DFT results

Task: estimate the r²SCAN result for F6 In1 Sc1 Zn1 (P312).
Answer: bulk modulus K 36 GPa

Q: What does r²SCAN give for Ag1 Al1 Ba2 (P2<sub>1</sub>/m)?
A: The unscreened Drude ħω_p is 1.55 eV, the lowest bare plasma energy over all polarisations is 0.94 eV, the lowest bulk plasmon energy is 7.95 eV, the quasi-static Q<sub>LSPR</sub> (−ε<sub>1</sub>/ε<sub>2</sub>) at 633 nm is 0.12, the total solar absorptance of an opaque surface is 47 % and the luminous transmittance of a 10 nm thick film is 36 %.

Q: What does r2SCAN+rVV10 shifted to the HSE06 gap give for Ag1 Br6 Se2 (P-1)?
A: The direct optical absorption onset E<sub>onset</sub> at 10 μm⁻¹ is 0.89 eV and the ideal solar conversion efficiency of a 0.5 micron thick PV cell without phonon-assisted absorption is 19.4 %.

Q: What does r2SCAN+U+rVV10 give for Br4 Cl2 Cs2 Mn1 (I4/mmm)?
A: The average QTAIM charge of Cs is 0.86 e, the average QTAIM charge of Mn is 1.52 e, the average QTAIM charge of Br is -0.51 e and the average QTAIM charge of Cl is -0.60 e.

Task: estimate the r²SCAN result for Ba1 Ga1 In1 Pd2 (P4/nmm).
Answer: average QTAIM charge of Ba 1.27 e, average QTAIM charge of Pd -0.87 e, average QTAIM charge of In 0.25 e and average QTAIM charge of Ga 0.21 e

Task: estimate the r²SCAN result for Fe3 Ta1 V2 (P4/mmm).
Answer: Fermi-level density of states 0.68 per eV per atom

Q: What does r²SCAN give for BaLa2Ag3 (P4/mmm)?
A: The Re ε<sub>r</sub> at 633 nm wavelength is -0.82 and the imaginary part of the relative permittivity at 633 nm is 11.

Q: What does r²SCAN give for K2 O8 S2 Sr1 (R-3m)?
A: The cell volume per atom is 13.8 Å^3/atom.

Task: estimate the r2SCAN+rVV10 result for C9H21AuBr5P (Cc).
Answer: cell volume per atom 11.8 Å^3/atom

Task: estimate the HSE result for NiPt3O8 (R-3m).
Answer: calculated lowest direct bandgap 1.89 eV, calculated SOC-corrected band gap 1.86 eV and calculated direct gap E<sub>g</sub>,dir with spin-orbit coupling included 1.86 eV

Q: What does GW (G0W0 from r2SCAN) give for clinopyroxene CaCoSi<sub>2</sub>O<sub>6</sub>?
A: The calculated lowest direct bandgap is 4.42 eV, the calculated SOC-corrected band gap is 4.40 eV, the Z<sub>VBM</sub> is 0.71 and the renormalisation factor Z at the conduction-band minimum is 0.69.

Q: What does r²SCAN give for Al4 Ni3 Pd1 (P4/mmm)?
A: The number of electrons in occupied 3d states per Ni atom is 9.0, the E<sub>F</sub>-referenced center of mass of the occupied Ni 3d partial DOS is -2.29 eV, the number of electrons in occupied 4d states per Pd atom is 9.3, the E<sub>F</sub>-referenced center of mass of the occupied Pd 4d partial DOS is -4.59 eV, the number of electrons in occupied 3p states per Al atom is 2.3 and the E<sub>F</sub>-referenced center of mass of the occupied Al 3p partial DOS is -4.52 eV.